{"formula": "zinc-blende GaSb", "sg": "F-43m", "experiment": "band gap = 0.7 eV (cubic, 300 K)", "xc": "PBE0", "calculated band-gap energy [eV]": 1.60}
{"formula": "Ba₂ZrTiO₆", "sg": "P4/mmm", "case": "12 GPa", "xc": "rigid-ion Morse (force field)", "average volume per atom [A^3/atom]": 13.0}